DFT results

Compound & Symmetry & Case & Theory & Volume [Å³/atom] \\
\hline
Ag2MgSiO4 & I-4 & - & DFT (PBEsol) & 12.8 \\
Ca3Mg3In2Ga & P-62m & - & DFT (r2SCAN) & 26.3 \\
PdAuIn & I4mm & uniaxial [001] strain of -1.5% & PET-OMAD-S (machine-learned potential) & 17.2 \\
NiAg4Al5 & P3m1 & ε_biax = -3% in the (0001) plane & DFT (r2SCAN) & 15.1 \\
BaSr3O3 & Imm2 & ε_biax = +0.5% in the (001) plane & DFT (r2SCAN) & 27.8 \\
C6HCl2N3O6 & C2 & at 1.5 GPa & r²SCAN+D3(BJ)-ATM & 12.3 \\
PtPdLiGa & P4mm & - & optB86b-vdW & 13.8 \\
ordered CdSe0.8Te0.2 & R3m & ε_biax = +0.5% in the (11-20) plane & hybrid DFT (HSE06) & 30.4 \\
In2CaGe & Fm-3m & - & vdW-DF-C09 & 25.3 \\
YLu3Cu4C4 & Amm2 & - & DFT (r2SCAN) & 15.0 \\
Hf6CoGa2 & P-62m & at 8 GPa & PET-OMat-S (machine-learned potential) & 18.1 \\
Sr2Pd4As3 & I-4m2 & ε_biax = -0.5% in the (001) plane & PET-OMat-S (machine-learned potential) & 21.2 \\